First-principles data

Calculations on an In atom (bonded to 5 O; 3.37 Å from the defect) at an O vacancy holding one H (charge -1; as H on metal; the missing O was bonded to 2 In and 1 Zn; nearest metals Ga at 1.1 Å, Zn at 1.8 Å, Zn at 2.0 Å, In at 3.3 Å and Zn at 3.4 Å) in amorphous phase of In-Ga-Zn-O with 3:1:1 cation stoichiometry with LAK on r2SCAN geometries (remark: such values missed their lab check, which had only other elements; a learned potential made the glass; it may ionize in a larger cell; metals trap two of the electrons, and in HSE06 such forms are almost never as stable as charge +1) yield a quadrupole coupling constant C_Q of ¹¹⁵In of 218 MHz. Calculations on an In atom (bonded to 6 O at 2.07 to 2.38 Å) in amorphous phase of In-Ga-Zn-O with 2:2:1 cation stoichiometry (sample 4, generated by quenching, no defect introduced) with r2SCAN (remark: such values missed their lab check, which had only other elements; a learned potential made the glass) yield a quadrupole coupling constant C_Q of ¹¹⁵In of 291 MHz and an asymmetry ηQ of the quadrupole coupling tensor of 0.24. Calculations on an In atom (bonded to 6 O; 2.75 Å from the defect) at interstitial H (charge +1; as a hydroxyl; nearest metals In at 2.7 Å, In at 2.8 Å, In at 2.9 Å, In at 2.9 Å and In at 3.0 Å) in amorphous phase of In-Ga-Zn-O with 2:3:1 cation stoichiometry with HSE06 on r2SCAN geometries (remark: such values missed their lab check, which had only other elements; a learned potential made the glass; the sign means little, as η is near 1) yield a quadrupole coupling constant C_Q of ¹¹⁵In of -299 MHz. With LAK on r2SCAN geometries, we obtain for an In atom (neighbours O at 2.18, 2.19, 2.20, 2.26 and 2.38 Å; H at 1.79 Å; nearest metal Zn at 3.04 Å; 1.79 Å from the defect) at an O vacancy holding one H (charge +1; as H on metal; the missing O was bonded to 3 In; nearest metals In at 2.0 Å, In at 2.3 Å, In at 2.5 Å, Zn at 3.6 Å and In at 3.7 Å) in amorphous phase of In-Ga-Zn-O with 3:1:2 cation stoichiometry (remark: such values missed their lab check, which had only other elements; a learned potential made the glass) a quadrupole coupling constant C_Q of ¹¹⁵In of -288 MHz and an asymmetry ηQ of the quadrupole coupling tensor of 0.56. With HSE06 on r2SCAN geometries, we obtain for an In atom (bonded to 7 O; to 6 O without the defect; 2.74 Å from the defect) at interstitial H (charge -1; as a hydroxyl; nearest metals In at 2.5 Å, Zn at 2.6 Å, In at 2.7 Å, In at 2.9 Å and In at 2.9 Å) in a-InZnO (In:Zn = 2:1) (remark: such values missed their lab check, which had only other elements; a learned potential made the glass; it may ionize in a larger cell; metals trap two of the electrons, and in HSE06 such forms are almost never as stable as charge +1; includes a lasting rearrangement of the glass; the sign means little, as η is near 1) a quadrupole coupling constant C_Q of ¹¹⁵In of -123 MHz. With LAK on r2SCAN geometries, we obtain for an In atom (bonded to 5 O; to 6 O without the defect; 2.41 Å from the defect) at an O vacancy (charge +2; the missing O was bonded to 2 In and 2 Zn; nearest metals Zn at 2.3 Å, In at 2.4 Å, Zn at 2.5 Å, In at 2.6 Å and Zn at 3.0 Å) in amorphous phase of In-Ga-Zn-O with 5:1:6 cation stoichiometry (remark: such values missed their lab check, which had only other elements; a learned potential made the glass) a quadrupole coupling constant C_Q of ¹¹⁵In of 183 MHz. With LAK on r2SCAN geometries, we obtain for an In atom (bonded to 6 O at 2.10 to 2.30 Å) in amorphous phase of In-Ga-Zn-O with 1:1:4 cation stoichiometry (sample 2, generated by quenching, no defect introduced) (remark: such values missed their lab check, which had only other elements; a learned potential made the glass) a quadrupole coupling constant C_Q of ¹¹⁵In of -163 MHz. With LAK on r2SCAN geometries, we obtain for an In atom (bonded to 7 O at 2.13 to 2.40 Å) in amorphous phase of In-Ga-Zn-O with 2:1:2 cation stoichiometry (sample 1, generated by quenching, no defect introduced) (remark: such values missed their lab check, which had only other elements; a learned potential made the glass) a quadrupole coupling constant C_Q of ¹¹⁵In of -196 MHz.